We ran DFT (r2SCAN) on diffusion of the Si self-interstitial along the coincidence interface of Si-terminated CoSi2(111) with Ta-terminated WC-type TaN(0001) (matched at 7:12 surface cells, rotated by 10.9°, TaN strained by -2.2% and -2.2%) (remark: this method missed its lab check; an idealized interface; may depend on the cell's width; the defect's lowest form includes an antisite, and might come apart) and found that its segregation energy relative to the same defect in bulk CoSi2 (negative = favourable) is -0.75 eV. We ran DFT (r2SCAN) on diffusion of the Co vacancy along the Σ3 (112)[1-10] symmetric tilt grain boundary in fluorite CoSi2 (remark: not checked against measurements) and found that its segregation energy relative to the same defect in bulk CoSi2 (negative = favourable) is -0.82 eV. When diffusion of the Co vacancy along the coincidence interface of Si-terminated CoSi2(111) with bcc Ta(110) (surface cell ratio 5:8, misorientation 24.7°, Ta strain ε1 = 0.5%, ε2 = -1.5%) is calculated with DFT (PBEsol) (remark: the same calculation in r2SCAN missed its lab check; an idealized interface), the segregation energy relative to the same defect in bulk CoSi2 (negative = favourable) is -1.10 eV. We ran DFT (r2SCAN) on diffusion of the Co self-interstitial along the coincidence interface of Si-terminated CoSi2(111) with Ru(0001) (matched at 7:13 surface cells, rotated by 5.2°, Ru strained by 2% and 2%) (remark: this method missed its lab check; an idealized interface) and found that its segregation energy relative to the same defect in bulk CoSi2 (negative = favourable) is -0.38 eV.